{"compound": "GaTe", "system": "neutral Ga-on-Te antisite in a sheet, 36-atom cell", "method": "RPBE", "remark": "doubtful", "net μ_spin per cell [Bohr magnetons]": 1}
{"compound": "Sn2CdO3", "space_group": "C2/m", "system": "N_O (next to 1 Cd and 3 Sn), 1 in 18", "method": "PBEsol+D3(BJ)", "net μ_spin per cell [Bohr magnetons]": 0.998, "maximum spin magnetic moment on a single atom [Bohr magnetons]": 0.235}
{"compound": "NbTaLi2O6", "space_group": "R3", "system": "Mo_Ta, 1 in 4", "method": "DFT-r2SCAN", "remark": "doubtful", "net μ_spin per cell [Bohr magnetons]": 1, "maximum spin magnetic moment on a single atom [Bohr magnetons]": 0.443}
{"compound": "ordered In0.5Ga0.5As", "space_group": "P3m1", "system": "neutral As_Ga, 36-atom cell", "method": "DFT-PBE", "remark": "doubtful", "net μ_spin per cell [Bohr magnetons]": 0.248, "maximum spin magnetic moment on a single atom [Bohr magnetons]": 0.026}